Computed values

At the DFT-LDA level, substitutional gallium on the gold site in InAuRh2 (P4/mmm, No. 123) (12.5% Ga-doped) shows a near-Fermi-level density of states (DOS, window half-width ≈ 0.4 eV) of 0.805 states/eV per atom.

According to GGA-PBEsol, the GaIn4As3Sb2(010) surface (Cm, No. 8) (8.7 Å slab) has a valence band maximum below the vacuum level of 4.76 eV.

At the HSE12s level, the Pt4RhV5(110) surface (P4/mmm, No. 123) (5.7 Å slab) (remark: doubtful: it includes the strain energy of another functional's geometry) shows a surface formation energy of 2.83 J m-2.

According to r²SCAN, Ta substituting for Sc in Sc2FeRh5B2 (P4/mbm) (1 in 8) has an a-axis lattice constant of 9.201 angstrom, a unit-cell parameter c of 3.088 angstrom, an average distance from the dopant site to its 15 nearest neighbors of 2.830 angstrom and an atomic volume change ΔΩ/Ω0 of -0.156 %.